When the reaction Ru(dmbd)(CO)2* + H2 → RuH(CO)2(dmbd·H)* on amorphous HfO2 (6.7 OH/nm²) after the reaction Ru(dmbd)(CO)3 → Ru(dmbd)(CO)2* + CO (1.19 nm² surface unit cell) is calculated with optB88-vdW//r2SCAN+rVV10 (remark: not checked against measurements; one patch of a glass that a learned potential made; the precursor's own reaction is doubtful), the barrier height measured from the adsorbed state is 1.59 eV, the transition-state energy relative to the separated reactants is 1.46 eV and the energy of the adsorbed products relative to the separated reactants is -0.49 eV.